wurtzite zinc oxide, S-N pair (S(O)–N(O)), charge 0, spin 1/2, about Cs symmetry, nucleus: Zn with 3 O at 1.96 Å and 1 S at 2.29 Å, 5.22 Å from the atom with the most spin by r2SCAN on HSE06 geometries → quadrupole coupling eQVzz/h of ⁶⁷Zn 13.7 MHz, net spin on the atom (in its Voronoi cell) 0.015 electrons
IGZO (InGaZnO₄) (space group #10), Zn-Li pair (Zn(Ga)–Li(Zn)), Ga and Zn ordered in rows, charge +1, spin 3/2, about C1 symmetry, nucleus: Zn with 5 O at 1.94 to 2.20 Å, part of the defect, 5.18 Å from the atom with the most spin by r2SCAN on HSE06 geometries (remark: the sign means little, as η is near 1) → quadrupole coupling eQVzz/h of ⁶⁷Zn -12.3 MHz